DFT results

* Ga<sub>4</sub>Se<sub>3</sub>S (space group No. 8), [010]–[100] shear strain: +1.5%: SCAN (remark: doubtful) electron effective mass 0.39 m0
* S (space group No. 63): TASK electron effective mass 0.49 m0
* HgGaSbSe (space group R3m): HSE (remark: doubtful: the gap is so narrow that the bands may be inverted) electron effective mass 0.03 m0
* KTlMnSnI6 (space group R3): LDA electron effective mass 0.64 m0
* CIN (space group No. 129), using the CBrN cell parameters: OFR2 electron effective mass 1.19 m0
* Ca2BiI (space group Imma): GGA-PBEsol (remark: doubtful: the gap is so narrow that the bands may be inverted) electron effective mass 0.26 m0
* BaCuSeF (space group No. 129), using the SrCuSeF cell parameters: HSE electron effective mass 0.42 m0
* Rb4BeAsP (space group Cm): r²SCAN+D3(BJ)-ATM electron effective mass 0.30 m0
* Mg<sub>3</sub>ZnPb<sub>2</sub>S<sub>4</sub>Se<sub>2</sub> (space group No. 1): PBEsol+U (remark: doubtful: the result may have an error that comes from the set-up or the analysis) electron effective mass 1.02 m0
* Sr<sub>2</sub>NH (space group No. 227): vdW-DF-cx electron effective mass 0.62 m0
* HfSn<sub>2</sub>S<sub>4</sub>Se<sub>2</sub> (space group No. 12): r²SCAN+D3(BJ) electron effective mass 0.80 m0
* LiNa<sub>2</sub>AgO<sub>2</sub> (space group No. 139): MS0 electron effective mass 0.91 m0
* BeCd<sub>3</sub>S<sub>4</sub> (space group No. 121), +2% [110] uniaxial strain: HSE electron effective mass 0.21 m0
* NaLaTi<sub>2</sub>O<sub>6</sub> (space group No. 123): r²SCAN (remark: doubtful) electron effective mass 0.66 m0
* Ga<sub>3</sub>Al<sub>5</sub>P<sub>7</sub>As (space group No. 160), biaxially strained by +1.5% in the (0001) plane, cell otherwise fixed: r²SCAN electron effective mass 0.38 m0
* In5Br4I (space group C2/m), +3.6% shear strain between [001] and [010]: GGA-PBEsol (remark: doubtful) electron effective mass 0.22 m0